DFT results

Zn4Cr in I4/m by r²SCAN => density of electronic states at εF 0.27 per eV per atom
Ga5Mg in Cmmm by r²SCAN => density of electronic states at εF 0.36 per eV per atom
RuSc2 in I4/mmm by r²SCAN => density of electronic states at εF 0.12 per eV per atom
SrYIn in I4/mmm by r²SCAN => density of electronic states at εF 0.24 per eV per atom
Au4ScSi2 in Cmmm by r²SCAN => density of electronic states at εF 0.30 per eV per atom
Sr3Ag4Sn4 in Immm by r²SCAN => density of electronic states at εF 0.40 per eV per atom
AuPd3O6 in Cmmm by r²SCAN => density of electronic states at εF 0.23 per eV per atom
Bi2Sn2In3 in Immm by r²SCAN+rVV10 => density of electronic states at εF 0.53 per eV per atom
ScHfCuZn in P4mm by r²SCAN => density of electronic states at εF 0.84 per eV per atom
In2Ti4CN in P-3m1 by r²SCAN => density of electronic states at εF 0.42 per eV per atom
SnAg3Y4 in I4/mmm by r²SCAN => density of electronic states at εF 0.60 per eV per atom
SrMg2Ga4 in Immm by r²SCAN => density of electronic states at εF 0.37 per eV per atom
In2Cu2PdNiHf2 in P-4m2 by r²SCAN => density of electronic states at εF 0.36 per eV per atom
Ga5RuLa in P4/mmm by r²SCAN => density of electronic states at εF 0.32 per eV per atom
Mn2Ta in Fd-3m by r²SCAN => density of electronic states at εF 0.87 per eV per atom
Sc8RuGa2 in C2/m by r²SCAN => density of electronic states at εF 0.70 per eV per atom
Ga2Mg2Ba3 in Pbcm by r²SCAN => density of electronic states at εF 0.37 per eV per atom
In2ZnBa2 in C2/m by r²SCAN => density of electronic states at εF 0.68 per eV per atom
Au6Ca2Sr in Immm by r²SCAN => density of electronic states at εF 0.29 per eV per atom
In4HgTe3 in Pmn21 by r²SCAN+rVV10 => density of electronic states at εF 0.006 per eV per atom
In3Pt2TiY2 in Amm2 by r²SCAN => density of electronic states at εF 0.50 per eV per atom
CoY2Ca in P4/mmm by r²SCAN => density of electronic states at εF 0.51 per eV per atom
Bi4GaPd15 in P4/mmm by r²SCAN => density of electronic states at εF 0.61 per eV per atom
Ni3Y4Ge12 in Pmm2 by r²SCAN => density of electronic states at εF 0.26 per eV per atom
NiPt6Sn in P4/mmm by r²SCAN => density of electronic states at εF 0.86 per eV per atom
Co7Ti4Ge6 in Im-3m by r²SCAN => density of electronic states at εF 0.49 per eV per atom
Bi2Ga3In2 in C2/m by r²SCAN+rVV10 => density of electronic states at εF 0.40 per eV per atom
InCu5 in C2/m by r²SCAN => density of electronic states at εF 0.29 per eV per atom
Y5LaSe6 in C2/m by r²SCAN => density of electronic states at εF 0.53 per eV per atom
Zn3Cu2Pd2 in C2/m by r²SCAN => density of electronic states at εF 0.26 per eV per atom
GaCo2 in I4/mmm by r²SCAN => density of electronic states at εF 0.69 per eV per atom
Pt5PdB3 in C2/m by r²SCAN => density of electronic states at εF 0.30 per eV per atom